Ni9ThSi4 in I4_1/amd, tetragonal was studied in r2SCAN meta-GGA, where its formation enthalpy equals -0.25 eV atom⁻¹.
Li2AgSb in F-43m was studied in r2SCAN meta-GGA, where its formation enthalpy equals -0.51 eV atom⁻¹.
Pr2CaS4 in I-42d, tetragonal was studied in r2SCAN meta-GGA, where its volume equals 22.9 Å^3/atom.
Rb2O (rubidium(I) oxide) in R-3m, rhombohedral was studied in vdW-DF3-opt2, where its formation enthalpy equals -1.07 eV atom⁻¹. When Rb2O (antifluorite, Fm-3m) is measured, the formation enthalpy is -330 kJ/mol, or -1.14 eV/atom (298 K).
Mg2OTe in Pna2_1, orthorhombic was studied in GGA-PBE, where its net magnetic moment μ equals 0.00 μ_B/atom.
MnCo2B3 in P212121 was studied in r2SCAN meta-GGA, where its net magnetic moment μ equals 0.45 μ_B/atom.
Within r2SCAN meta-GGA, U4ON3 in R-3m, rhombohedral is found to have a maximum atomic magnetic moment μ_max of 1.67 μ_B, a μ_0M of 0.00 T, an abs((N_↑ − N_↓)/(N_↑ + N_↓)) at E_F of 0.0 % and an energy gain of the FM state over the most stable alternative spin configuration of -15 meV per magnetic atom.
AgAlCl4 (silver tetrachloroaluminate) in P-42c, tetragonal was studied in HSE06 hybrid DFT, where its volume equals 32.3 Å^3/atom.